Calculated properties

Calculations on an O vacancy with added N near the interface of amorphous SiO2 on amorphous InGaZnO4 (0.3 Å into the amorphous SiO2 from interface 1) with HISS (remark: one site in one model; includes a wider rearrangement of the stack; not checked against measurements) yield a dissociation energy for release of a free N atom, defect charge q = +1 in both initial and final states of 4.55 eV and an Eb(N) at EF = EC of a-InGaZnO4 (vs. free N atom, Eb > 0 means bound) of 5.94 eV.
Calculations on O-deficient site (V_O) with added N close to the a-Al2O3/a-InGaZnO4 interface (1.5 Å into the a-InGaZnO4 from interface 1) with HSE06 (remark: one site in one model; the carrier is trapped on other atoms nearby; not checked against measurements) yield a dissociation energy for release of a free N atom, defect charge q = +1 in both initial and final states of 3.60 eV and a dissociation energy for release of a free N atom, defect charge q = 0 in both initial and final states of 3.77 eV.